With r²SCAN+rVV10, we obtain for a polar Pca2_1 HfO₂(001) slab between the (110) faces of two molybdenum electrodes shorted together (8 cation planes thick, bcc Mo strained to fit the film, abrupt single-domain model, polarization counted from cubic fluorite, with 1/2 N added for each outermost cation at its top interface, polarized away from the top interface, at the interface that the polarization points toward) (remark: not checked against measurements) an area-normalised count of contacts from film oxygen to electrode molybdenum of 8.9 per nm², a smallest interatomic separation between film-side O and electrode-side Mo of 2.07 Å, a ⟨d⟩ of O(film)–Mo(electrode) contacts of 2.14 Å, an area-normalised count of contacts from film hafnium to electrode molybdenum of 28.0 per nm², a smallest interatomic separation between film-side Hf and electrode-side Mo of 2.81 Å and a ⟨d⟩ of Hf(film)–Mo(electrode) contacts of 3.23 Å.